Simulation summary

DFT-r2SCAN predicts that PbSe (space group P6_3/mmc, No. 194) (remark: doubtful: differences from other cells or methods may come from unequal k-meshes, smearings or other settings) has a wavenumber of the lowest-lying optical phonon at the Brillouin zone centre (negative if imaginary) of -45.92 1/cm.